We ran MACE-MPA-0 (machine-learned potential) on LaLuO₃ (space group P3m1) and found that its elastic stiffness coefficient c11 is 169.3 GPa, its elastic stiffness coefficient c12 is 150.2 GPa, its elastic stiffness coefficient c13 is 74.76 GPa, its elastic stiffness coefficient c33 is 147.1 GPa and its elastic stiffness coefficient c44 is 49.54 GPa.
We ran GFN1-xTB (tight binding) on SnSi₃ (space group P3m1) (with the lattice vectors of GeSi₃) and found that its elastic stiffness coefficient c11 is 144.0 GPa, its elastic stiffness coefficient c12 is 87.90 GPa, its elastic stiffness coefficient c13 is 75.68 GPa, its elastic stiffness coefficient c33 is 183.6 GPa and its elastic stiffness coefficient c44 is -2.70 GPa.